[DD-r²SCAN] monoclinic HfO2 (P2_1/c), nearest-neighbor Nb_Hf–Va_O pair, on O bonded to 4 Hf at 2.20 Å on average, magnetization 2 μB per cell at charge -1 and 1 μB per cell at charge -2 (remark: such values missed their lab check): vertical photoionization energy (electron release from charge -2) = 1.48 eV